{"compound": "Sr2SiO4", "space_group": "I4/mmm", "method": "DFT (PBEsol)", "Debye temperature from elastic constants [K]": 576.4}